When trigonal lead indium zinc phosphide (Pb₃In₂Zn₂P₄) (P3̄m1, trigonal) (constrained to the Pb₃Ag₂Zn₂P₄ lattice) is calculated with r2SCAN, the avg. NN distance rNN is 2.653 Å and the mean distance d_avg of the 3 nearest atoms from the In site is 2.672 Å.
We ran r2SCAN on triclinic intermetallic Li₇Al (P1̄, triclinic) (constrained to the Ag₇Al lattice) and found that its avg. NN distance rNN is 2.773 Å and its mean distance d_avg of the 12 nearest atoms from the Li site is 2.892 Å.
When hexagonal tantalum nitride (TaN) (P6̄2m, hexagonal) (applied [11̄00]–[112̄0] shear of +2.4%) is calculated with r2SCAN, the avg. NN distance rNN is 2.081 Å, the minimum first-shell distance around N is 2.034 Å and the largest N–ligand distance in the first coordination shell is 2.175 Å.
We ran r2SCAN on rhombohedral Ga₃In₂As₂Sb₃ (R3m, rhombohedral) (+1.6% (0001) biaxial strain, out-of-plane dimension fixed) and found that its avg. NN distance rNN is 2.633 Å, its minimum first-shell distance around In is 2.667 Å and its largest In–ligand distance in the first coordination shell is 2.839 Å.
We ran HSE06 on rhombohedral strontium lanthanum titanium oxide (SrLa₂TiO₆) (R3̄, rhombohedral) (constrained to the SrLa₂SnO₆ lattice) and found that its avg. NN distance rNN is 2.138 Å and its mean distance d_avg of the 6 nearest atoms from the Ti site is 2.007 Å.
When LiH3O2 (C2/m) (+1.5% biaxial strain in the (001) plane, other dimensions held) is calculated with HSE06+D3, the avg. NN distance rNN is 1.149 Å, the minimum first-shell distance around O is 0.967 Å and the largest O–ligand distance in the first coordination shell is 1.002 Å.
We ran r2SCAN on tetragonal Fe₂La₃O₃P₂ (I4/mmm, tetragonal) (applied [100]–[001] shear of +4.5%) and found that its avg. NN distance rNN is 2.213 Å, its minimum first-shell distance around P is 1.853 Å and its largest P–ligand distance in the first coordination shell is 1.853 Å.
When tetragonal intermetallic TiMo₂Al₂ (P4/mbm, tetragonal) (-3.6% (110) biaxial strain, out-of-plane dimension fixed) is calculated with r2SCAN, the avg. NN distance rNN is 2.467 Å, the minimum first-shell distance around Al is 2.365 Å and the largest Al–ligand distance in the first coordination shell is 2.637 Å.
We ran r2SCAN+rVV10 on monoclinic nickel chloride (NiCl₂) (P2₁/c, monoclinic) (constrained to the PdCl₂ lattice) and found that its avg. NN distance rNN is 2.233 Å and its mean distance d_avg of the 4 nearest atoms from the Ni site is 2.234 Å.
We ran r2SCAN on tetragonal intermetallic TaFe₂Al (P4/mmm, tetragonal) (constrained to the VFe₂Al lattice) and found that its avg. NN distance rNN is 2.445 Å and its mean distance d_avg of the 8 nearest atoms from the Ta site is 2.479 Å.
When Cu6AlGe (P4/mmm) (on the lattice of Cu6InGe) is calculated with r2SCAN, the avg. NN distance rNN is 2.639 Å and the mean distance d_avg of the 12 nearest atoms from the Al site is 2.640 Å.
When CdMnOS (Pmmn) (spins up-down-up-down) is calculated with PBEsol, the avg. NN distance rNN is 2.293 Å.
We ran r2SCAN on Zr8In4GaSn3 (I4/mmm) (on the lattice of Zr8In4Al3Ga) and found that its avg. NN distance rNN is 3.035 Å and its mean distance d_avg of the 12 nearest atoms from the Sn site is 3.050 Å.
When Rb2VF4 (I4/mmm) (spins 120° spiral) is calculated with PBEsol, the avg. NN distance rNN is 2.274 Å.
When monoclinic ordered GeSe₀.₅Te₀.₅ (P2₁/m, monoclinic) (applied [100]–[010] shear of +3.38%) is calculated with r2SCAN+rVV10, the avg. NN distance rNN is 2.622 Å, the minimum first-shell distance around Ge is 2.547 Å and the largest Ge–ligand distance in the first coordination shell is 3.455 Å.
We ran r2SCAN on C40 NbSi₂ (+3% (101̄0) biaxial strain, out-of-plane dimension fixed) and found that its avg. NN distance rNN is 2.640 Å, its minimum first-shell distance around Nb is 2.672 Å and its largest Nb–ligand distance in the first coordination shell is 2.900 Å.
We ran PBEsol on tetragonal RuCeSbO (P4/nmm, tetragonal) (constrained to the CeRuAsO lattice) and found that its avg. NN distance rNN is 2.415 Å and its mean distance d_avg of the 4 nearest atoms from the Sb site is 2.517 Å.
When rhombohedral Pt₃PdGeSi₃ (R3, rhombohedral) (constrained to the PdNi₃GeSi₃ lattice) is calculated with r2SCAN, the avg. NN distance rNN is 2.370 Å and the mean distance d_avg of the 13 nearest atoms from the Pt site is 2.667 Å.
We ran HSE06 on tetragonal Nb₂TaBa₄LiO₁₂ (I4/mmm, tetragonal) (constrained to the LiSr₄TaNb₂O₁₂ lattice) and found that its avg. NN distance rNN is 2.127 Å and its mean distance d_avg of the 12 nearest atoms from the Ba site is 2.842 Å.
We ran r2SCAN+rVV10 on trigonal niobium molybdenum telluride (NbMoTe₄) (P3̄m1, trigonal) (+2% (0001) biaxial strain, out-of-plane dimension fixed) and found that its avg. NN distance rNN is 2.780 Å, its minimum first-shell distance around Te is 2.755 Å and its largest Te–ligand distance in the first coordination shell is 2.805 Å.
We ran r2SCAN on tetragonal ordered K₀.₆Na₀.₄Br (I4/mmm, tetragonal) (constrained to the K₃In₂Br₅ lattice) and found that its avg. NN distance rNN is 3.240 Å and its mean distance d_avg of the 6 nearest atoms from the Na site is 3.278 Å.
We ran r2SCAN on orthorhombic intermetallic Ti₄RhCu (Cmmm, orthorhombic) (constrained to the Hf₄RhCu lattice) and found that its avg. NN distance rNN is 2.840 Å and its mean distance d_avg of the 13 nearest atoms from the Ti site is 3.047 Å.
When rhombohedral indium gallium zinc oxide (InGaZnO₄) (R3m, rhombohedral) (applied [112̄0]–[11̄00] shear of +1.5%) is calculated with HSE06, the avg. NN distance rNN is 1.985 Å, the minimum first-shell distance around Zn is 1.984 Å and the largest Zn–ligand distance in the first coordination shell is 2.000 Å.
We ran r2SCAN+D3(BJ) on orthorhombic W₃TaS₄Se₄ (Imm2, orthorhombic) (-2.4% (010) biaxial strain, out-of-plane dimension fixed) and found that its avg. NN distance rNN is 2.440 Å, its minimum first-shell distance around S is 2.392 Å and its largest S–ligand distance in the first coordination shell is 2.424 Å.